- Ti3Ir2Si3 [Cmcm, orthorhombic]: DFT-r2SCAN CIELAB lightness L* 77, color coordinate a* 0.00, b* (CIELAB color) 3, CIELAB chroma C* 3
- YAgZnAl [F-43m, cubic]: DFT-r2SCAN CIELAB lightness L* 83, color coordinate a* 3, b* (CIELAB color) 6, CIELAB chroma C* 7
- A15 V3Pd [Pm-3n, cubic]: DFT-r2SCAN CIELAB lightness L* 86, color coordinate a* -2, b* (CIELAB color) 7, CIELAB chroma C* 7
- SrAl2SnSi [P3m1, trigonal]: DFT-r2SCAN CIELAB lightness L* 74, color coordinate a* 2, b* (CIELAB color) -7, CIELAB chroma C* 7